Simulation summary

Ca₃Mg₃Te₂O₁₂ (#230); DFT (r2SCAN); V/N 12.6 Å³ per atom